Q: What does r²SCAN give for TaNb2N3 in P63mc?
A: The volume is 13.1 Å³/atom.

Task: estimate the PET-MAD-S 1.6 (machine-learned potential) result for Al1 S2 Tl1 in I-4m2, No. 119.
Answer: volume 23.2 Å³/atom

Task: estimate the PET-OMat-S (machine-learned potential) result for Cd3 P3 S2 Sc3 Se1 in Cm, No. 8.
Answer: volume 26.6 Å³/atom

Q: What does PBEsol give for In1 Ni1 Zr2 in P4/mmm, No. 123?
A: The volume is 18.5 Å³/atom.

Q: What does rev-vdW-DF2 give for GaAl4P2As3 in I-4m2 (-1.5% uniaxial strain along [110])?
A: The volume is 22.1 Å³/atom.

Q: What does HSE06 give for Cs3TaSe2Po2 in Fmm2?
A: The volume is 48.0 Å³/atom.

Task: estimate the PBEsol result for MgHgS2 in P3m1.
Answer: volume 24.0 Å³/atom

Task: estimate the PET-OMAD-S (machine-learned potential) result for Ag1 In5 Y1 in P4/mmm, No. 123.
Answer: volume 23.8 Å³/atom